Simulation summary

| crystal | symmetry | method | result |
|---|---|---|---|
| YMgRhIr | #216 | r2SCAN | unscreened plasma frequency 6.16 eV; RMS Fermi velocity 7.42 ×10⁵ m/s; ρ·λ 9.85 ×10⁻¹⁶ Ω m² |
| Sc₂HfCu | #123 | r2SCAN | unscreened plasma frequency 3.73 eV; RMS Fermi velocity 3.25 ×10⁵ m/s; ρ·λ 12.1 ×10⁻¹⁶ Ω m²; minimum plasma energy ħω_p 2.95 eV; maximum plasma energy ħω_p 4.07 eV; electrical resistivity times electron mean free path (ρ·λ) for transport along the best axis 10.3 ×10⁻¹⁶ Ω m² |
| Na6HgF12 | R-3 | r2SCAN | unscreened plasma frequency 0.44 eV; RMS Fermi velocity 0.46 ×10⁵ m/s; ρ·λ 123 ×10⁻¹⁶ Ω m²; minimum plasma energy ħω_p 0.44 eV; maximum plasma energy ħω_p 0.45 eV; electrical resistivity times electron mean free path (ρ·λ) for transport along the best axis 119 ×10⁻¹⁶ Ω m² |
| ZrAuZn | Immm | r2SCAN | unscreened plasma frequency 4.99 eV; RMS Fermi velocity 6.01 ×10⁵ m/s; ρ·λ 12.2 ×10⁻¹⁶ Ω m²; minimum plasma energy ħω_p 3.13 eV; maximum plasma energy ħω_p 7.41 eV; electrical resistivity times electron mean free path (ρ·λ) for transport along the best axis 5.75 ×10⁻¹⁶ Ω m² |
| MgHfIr₄Zn₂ | #123 | r2SCAN | unscreened plasma frequency 5.62 eV; RMS Fermi velocity 7.51 ×10⁵ m/s; ρ·λ 12.1 ×10⁻¹⁶ Ω m²; minimum plasma energy ħω_p 5.57 eV; maximum plasma energy ħω_p 5.65 eV; electrical resistivity times electron mean free path (ρ·λ) for transport along the best axis 11.9 ×10⁻¹⁶ Ω m² |
| BaMg₁₂Au₆ | #166 | r2SCAN | unscreened plasma frequency 4.10 eV; RMS Fermi velocity 6.18 ×10⁵ m/s; ρ·λ 19.2 ×10⁻¹⁶ Ω m²; minimum plasma energy ħω_p 4.08 eV; maximum plasma energy ħω_p 4.13 eV; electrical resistivity times electron mean free path (ρ·λ) for transport along the best axis 19.1 ×10⁻¹⁶ Ω m² |
| Zr2GaN | R3m | r2SCAN | unscreened plasma frequency 3.93 eV; RMS Fermi velocity 5.12 ×10⁵ m/s; ρ·λ 16.8 ×10⁻¹⁶ Ω m²; minimum plasma energy ħω_p 2.95 eV; maximum plasma energy ħω_p 4.34 eV; electrical resistivity times electron mean free path (ρ·λ) for transport along the best axis 14.4 ×10⁻¹⁶ Ω m² |
| BaMn₂Ga₉ | #191 | r2SCAN | unscreened plasma frequency 3.24 eV; RMS Fermi velocity 4.22 ×10⁵ m/s; ρ·λ 20.9 ×10⁻¹⁶ Ω m²; minimum plasma energy ħω_p 2.75 eV; maximum plasma energy ħω_p 4.05 eV; electrical resistivity times electron mean free path (ρ·λ) for transport along the best axis 13.9 ×10⁻¹⁶ Ω m² |
| Sr₃Pd₂P₃ | #63 | r2SCAN | unscreened plasma frequency 2.46 eV; RMS Fermi velocity 4.08 ×10⁵ m/s; ρ·λ 38.2 ×10⁻¹⁶ Ω m²; minimum plasma energy ħω_p 1.11 eV; maximum plasma energy ħω_p 3.65 eV; electrical resistivity times electron mean free path (ρ·λ) for transport along the best axis 19.4 ×10⁻¹⁶ Ω m² |
| Ti₃Ni₁₂Ga | #187 | r2SCAN | unscreened plasma frequency 2.09 eV; RMS Fermi velocity 1.84 ×10⁵ m/s; ρ·λ 28.4 ×10⁻¹⁶ Ω m²; minimum plasma energy ħω_p 1.90 eV; maximum plasma energy ħω_p 2.18 eV; electrical resistivity times electron mean free path (ρ·λ) for transport along the best axis 26.6 ×10⁻¹⁶ Ω m² |
| Hf2Pd3Hg | P4mm | r2SCAN | unscreened plasma frequency 3.59 eV; RMS Fermi velocity 4.88 ×10⁵ m/s; ρ·λ 19.3 ×10⁻¹⁶ Ω m²; minimum plasma energy ħω_p 2.71 eV; maximum plasma energy ħω_p 3.95 eV; electrical resistivity times electron mean free path (ρ·λ) for transport along the best axis 16.1 ×10⁻¹⁶ Ω m² |
| HfTiSnC | #164 | r2SCAN | unscreened plasma frequency 4.47 eV; RMS Fermi velocity 4.88 ×10⁵ m/s; ρ·λ 14.5 ×10⁻¹⁶ Ω m²; minimum plasma energy ħω_p 2.77 eV; maximum plasma energy ħω_p 5.11 eV; electrical resistivity times electron mean free path (ρ·λ) for transport along the best axis 11.3 ×10⁻¹⁶ Ω m² |
| Sc₄RhPd₂ | #65 | r2SCAN | unscreened plasma frequency 4.00 eV; RMS Fermi velocity 4.44 ×10⁵ m/s; ρ·λ 14.5 ×10⁻¹⁶ Ω m²; minimum plasma energy ħω_p 2.86 eV; maximum plasma energy ħω_p 4.76 eV; electrical resistivity times electron mean free path (ρ·λ) for transport along the best axis 11.2 ×10⁻¹⁶ Ω m² |
| CuZr₅S₁₀ | #1 | r2SCAN | unscreened plasma frequency 1.82 eV; RMS Fermi velocity 2.68 ×10⁵ m/s; ρ·λ 42.7 ×10⁻¹⁶ Ω m²; minimum plasma energy ħω_p 0.90 eV; maximum plasma energy ħω_p 2.19 eV; electrical resistivity times electron mean free path (ρ·λ) for transport along the best axis 30.8 ×10⁻¹⁶ Ω m² |
| Sr₂CaLaSe₄ | #10 | r²SCAN+rVV10 | unscreened plasma frequency 3.12 eV; RMS Fermi velocity 6.36 ×10⁵ m/s; ρ·λ 32.2 ×10⁻¹⁶ Ω m²; minimum plasma energy ħω_p 2.90 eV; maximum plasma energy ħω_p 3.29 eV; electrical resistivity times electron mean free path (ρ·λ) for transport along the best axis 29.7 ×10⁻¹⁶ Ω m² |
| Sc₄Ga₂S | #12 | r2SCAN | unscreened plasma frequency 2.81 eV; RMS Fermi velocity 2.82 ×10⁵ m/s; ρ·λ 18.8 ×10⁻¹⁶ Ω m²; minimum plasma energy ħω_p 2.02 eV; maximum plasma energy ħω_p 3.36 eV; electrical resistivity times electron mean free path (ρ·λ) for transport along the best axis 14.2 ×10⁻¹⁶ Ω m² |
| Sc₂HfS₄ | #65 | r2SCAN | unscreened plasma frequency 4.19 eV; RMS Fermi velocity 5.62 ×10⁵ m/s; ρ·λ 16.7 ×10⁻¹⁶ Ω m²; minimum plasma energy ħω_p 3.86 eV; maximum plasma energy ħω_p 4.64 eV; electrical resistivity times electron mean free path (ρ·λ) for transport along the best axis 14.2 ×10⁻¹⁶ Ω m² |
| Pt₂Cu₅Ga | #55 | r2SCAN | unscreened plasma frequency 5.31 eV; RMS Fermi velocity 7.76 ×10⁵ m/s; ρ·λ 14.6 ×10⁻¹⁶ Ω m²; minimum plasma energy ħω_p 5.01 eV; maximum plasma energy ħω_p 5.77 eV; electrical resistivity times electron mean free path (ρ·λ) for transport along the best axis 12.4 ×10⁻¹⁶ Ω m² |
| Sr2Pd4Ga3Bi | P-4m2 | r2SCAN | unscreened plasma frequency 4.29 eV; RMS Fermi velocity 5.96 ×10⁵ m/s; ρ·λ 16.8 ×10⁻¹⁶ Ω m²; minimum plasma energy ħω_p 2.70 eV; maximum plasma energy ħω_p 4.90 eV; electrical resistivity times electron mean free path (ρ·λ) for transport along the best axis 12.9 ×10⁻¹⁶ Ω m² |
| Ti₃TaGa₂N₂ | #156 | r2SCAN | unscreened plasma frequency 3.53 eV; RMS Fermi velocity 3.71 ×10⁵ m/s; ρ·λ 16.0 ×10⁻¹⁶ Ω m²; minimum plasma energy ħω_p 2.34 eV; maximum plasma energy ħω_p 4.00 eV; electrical resistivity times electron mean free path (ρ·λ) for transport along the best axis 12.9 ×10⁻¹⁶ Ω m² |
| BaCaMg₂Ag₄ | #166 | r2SCAN | unscreened plasma frequency 5.03 eV; RMS Fermi velocity 7.24 ×10⁵ m/s; ρ·λ 15.2 ×10⁻¹⁶ Ω m²; minimum plasma energy ħω_p 2.95 eV; maximum plasma energy ħω_p 5.80 eV; electrical resistivity times electron mean free path (ρ·λ) for transport along the best axis 11.8 ×10⁻¹⁶ Ω m² |
| Y3VCo8 | R3m | r2SCAN | unscreened plasma frequency 2.17 eV; RMS Fermi velocity 1.78 ×10⁵ m/s; ρ·λ 21.6 ×10⁻¹⁶ Ω m²; minimum plasma energy ħω_p 2.10 eV; maximum plasma energy ħω_p 2.20 eV; electrical resistivity times electron mean free path (ρ·λ) for transport along the best axis 21.3 ×10⁻¹⁶ Ω m² |
| BaIn2Al2 | I4/mmm | r2SCAN | unscreened plasma frequency 3.95 eV; RMS Fermi velocity 8.93 ×10⁵ m/s; ρ·λ 29.7 ×10⁻¹⁶ Ω m²; minimum plasma energy ħω_p 2.44 eV; maximum plasma energy ħω_p 4.52 eV; electrical resistivity times electron mean free path (ρ·λ) for transport along the best axis 23.5 ×10⁻¹⁶ Ω m² |
| Ba₃Pt₄Zn₄ | #217 | r2SCAN | unscreened plasma frequency 3.98 eV; RMS Fermi velocity 6.99 ×10⁵ m/s; ρ·λ 22.1 ×10⁻¹⁶ Ω m² |
| MnScSe3 | R-3 | r2SCAN | unscreened plasma frequency 1.73 eV; RMS Fermi velocity 2.64 ×10⁵ m/s; ρ·λ 47.4 ×10⁻¹⁶ Ω m²; minimum plasma energy ħω_p 1.59 eV; maximum plasma energy ħω_p 1.97 eV; electrical resistivity times electron mean free path (ρ·λ) for transport along the best axis 38.6 ×10⁻¹⁶ Ω m² |
| Ir₂Ga₉ | #14 | r2SCAN | unscreened plasma frequency 3.00 eV; RMS Fermi velocity 5.10 ×10⁵ m/s; ρ·λ 30.5 ×10⁻¹⁶ Ω m²; minimum plasma energy ħω_p 2.28 eV; maximum plasma energy ħω_p 3.62 eV; electrical resistivity times electron mean free path (ρ·λ) for transport along the best axis 23.0 ×10⁻¹⁶ Ω m² |
| Sc₆MnZn₅ | #71 | r2SCAN | unscreened plasma frequency 3.45 eV; RMS Fermi velocity 3.14 ×10⁵ m/s; ρ·λ 15.3 ×10⁻¹⁶ Ω m²; minimum plasma energy ħω_p 3.01 eV; maximum plasma energy ħω_p 3.77 eV; electrical resistivity times electron mean free path (ρ·λ) for transport along the best axis 12.9 ×10⁻¹⁶ Ω m² |
| MnNi₄Pt | #216 | r2SCAN | unscreened plasma frequency 4.74 eV; RMS Fermi velocity 3.31 ×10⁵ m/s; ρ·λ 9.41 ×10⁻¹⁶ Ω m²; transport spin polarisation 42 % |
| BaScGa | #129 | r2SCAN | unscreened plasma frequency 0.81 eV; RMS Fermi velocity 2.41 ×10⁵ m/s; ρ·λ 202 ×10⁻¹⁶ Ω m²; minimum plasma energy ħω_p 0.71 eV; maximum plasma energy ħω_p 0.97 eV; electrical resistivity times electron mean free path (ρ·λ) for transport along the best axis 153 ×10⁻¹⁶ Ω m² |
| TaPt₉Ga₂ | #123 | r2SCAN | unscreened plasma frequency 2.73 eV; RMS Fermi velocity 3.26 ×10⁵ m/s; ρ·λ 23.3 ×10⁻¹⁶ Ω m²; minimum plasma energy ħω_p 2.68 eV; maximum plasma energy ħω_p 2.84 eV; electrical resistivity times electron mean free path (ρ·λ) for transport along the best axis 22.8 ×10⁻¹⁶ Ω m² |
| SrRuGe | #129 | r²SCAN+rVV10 | unscreened plasma frequency 1.31 eV; RMS Fermi velocity 2.53 ×10⁵ m/s; ρ·λ 75.4 ×10⁻¹⁶ Ω m²; minimum plasma energy ħω_p 0.75 eV; maximum plasma energy ħω_p 1.51 eV; electrical resistivity times electron mean free path (ρ·λ) for transport along the best axis 58.0 ×10⁻¹⁶ Ω m² |
| Co₅Zn₂SiB₂ | #127 | r2SCAN | unscreened plasma frequency 2.73 eV; RMS Fermi velocity 3.49 ×10⁵ m/s; ρ·λ 25.3 ×10⁻¹⁶ Ω m²; minimum plasma energy ħω_p 2.27 eV; maximum plasma energy ħω_p 3.47 eV; electrical resistivity times electron mean free path (ρ·λ) for transport along the best axis 15.9 ×10⁻¹⁶ Ω m² |